DFT results

Task: estimate the r2SCAN result for BeHPO₄·H₂O (space group Cc).
Answer: theoretical band gap 6.5 eV

As measured, BiI3 (R-3) has a band gap of 1.7 eV (direct).
Q: What does HSE06+D3 give for rhombohedral bismuth(III) iodide?
A: The theoretical band gap is 3.0 eV.

Task: estimate the r2SCAN result for NaY(CN₂)₂ (space group C2/m).
Answer: theoretical band gap 3.5 eV

Q: What does r2SCAN give for KMgZr₂F₁₁ (space group P1)?
A: The theoretical band gap is 7.1 eV.

Q: What does r2SCAN+rVV10 give for CsGeBr₂Cl (space group Cm)?
A: The theoretical band gap is 1.4 eV.

Q: What does HSE06 give for indium(I) tetrafluoroborate (space group I4₁/amd)?
A: The theoretical band gap is 5.0 eV.

Q: What does r2SCAN give for La₂Nb₂As₂O₃ (space group I4/mmm)?
A: The theoretical band gap is 0.0 eV.

Q: What does PBE0 give for strontium difluoride (space group P4/nmm)?
A: The theoretical band gap is 9.5 eV.